Computed values

r2SCAN predicts that Au₅CuMn (space group P4/mmm) has an electron occupation of the 3d subshell per manganese atom of 5.4, a normalized first moment of the occupied Mn 3d projected density of states about EF of -3.74 eV, an electron occupation of the 3d subshell per copper atom of 9.8, a normalized first moment of the occupied Cu 3d projected density of states about EF of -2.85 eV, an electron occupation of the 5d subshell per gold atom of 9.7 and a normalized first moment of the occupied Au 5d projected density of states about EF of -4.75 eV.
r²SCAN+SOC gives Ag₃CoY₄ (space group P4/mmm) an orbital moment of Co for c-axis magnetisation of 0.059 μ_B and a mL(Co) with spins along the a direction of 0.062 μ_B.
r2SCAN gives In₃AuAgIrY₃ (space group P-6) a width of the hyperbolic region of 0.00 eV and an average interband contribution to Im(ε) in the 800–2500 nm range of 30.
r2SCAN gives Pt₃Ni₄Ti (space group I4/mmm) an average Ti Bader charge of 1.54 e, an average Ni Bader charge of 0.08 e and an average Pt Bader charge of -0.62 e.